According to HSE06 + transition-state theory with r2SCAN prefactors, interstitial H<sub>2</sub> in a-InGaZnO<sub>4</sub> (mean of void-adjacent sites) (remark: a learned potential made the glass; not checked against measurements) has a log10 k for the minimum-barrier hop of H<sub>2</sub> to a new site (k in s⁻¹), q = 0, at 100 °C of 1.6, a log10 k for the minimum-barrier hop of H<sub>2</sub> to a new site (k in s⁻¹), q = 0, at 250 °C of 4.7 and a log10 k for the minimum-barrier hop of H<sub>2</sub> to a new site (k in s⁻¹), q = 0, at 400 °C of 6.5.